Simulation summary

When Cu_Ga in alpha-GaN is calculated with DD-RSH-CAM (remark: this method missed its lab check on levels), the emission FWHM at 300 K for electron capture in charge state 0 is 0.49 eV.